DFT results

monoclinic HfO2, S incorporated on the O sublattice paired with Ba incorporated on the Hf sublattice, charge +2, on the O site with 3 Hf at 2.04 to 2.14 Å, atom: S with 2 O at 1.65 to 1.66 Å, 4 Hf at 2.47 to 3.31 Å and 1 Ba at 3.14 Å, part of the defect by r²SCAN -> ground-state q_Bader(S) 1.06 e
Si(111), with one H on each top Si atom, S atom (in ClOS; bonded to O and Cl) of reacted SOCl2 (split into ClOS (on Si) and Cl (on Si)), coverage 0.87 per nm² by r²SCAN on r²SCAN+rVV10 geometries (remark: other products may be lower; less sure, as electrons probably drifted into a level that the hole pulls down) -> QTAIM charge of S in the presence of the core hole, including the hole's charge 0.71 e, increase in the adsorbate's Bader electron population with the core hole (an overestimate of the charge transfer) 0.36